Crystal & Case & Method & Remark & Result \\
\hline
an O dangling bond (backed by one Si) near the interface of SiO2 on Si(001) & 3.8 Å into the amorphous SiO2 from interface 1, total charge 0, reaction: O-H + H′2 → O-H′ + HH′ & HISS + transition-state theory with a kT/h prefactor & one path at one site in one model; the reactants have a lower arrangement; the same calculation in HSE06 missed its lab check & log10(k$_{forward}$ [s⁻¹]), ZPE included, at 125 °C -24.5; log10(k$_{forward}$ [s⁻¹]), ZPE included, at 400 °C -9.0 \\
near-interface Si dangling bond with two C and one N back-bonds at nitrided SiO$_{2}$ on 4H-SiC(11-20) & 0.6 Å into the 4H-SiC from interface 1, total charge 0, reaction: Si-H + NH3 → Si-NH2 + H2 & r²SCAN + transition-state theory with a kT/h prefactor & one path at one site in one model; not checked against measurements & log10(k$_{forward}$ [s⁻¹]), ZPE included, at 125 °C -31.0; log10(k$_{forward}$ [s⁻¹]), ZPE included, at 400 °C -12.9; log10 k_−1 (k_−1 in s⁻¹, reverse step, ZPE-corrected) at 125 °C -42.1; log10 k_−1 (k_−1 in s⁻¹, reverse step, ZPE-corrected) at 400 °C -19.4 \\